First-principles data

Cs2Li2ZnF6 in R-3m, #166 was studied in r2SCAN meta-GGA, where its average Bader volume per Cs atom equals 31.8 Å³, its average Bader volume per Li atom equals 3.3 Å³, its average Bader volume per Zn atom equals 8.7 Å³ and its average Bader volume per F atom equals 16.2 Å³.

Within r2SCAN+rVV10, TlLuMnSe3 in Cmcm, #63 is found to have an average Bader volume per Tl atom of 29.9 Å³, an average Bader volume per Lu atom of 14.4 Å³, an average Bader volume per Mn atom of 13.4 Å³ and an average Bader volume per Se atom of 32.8 Å³.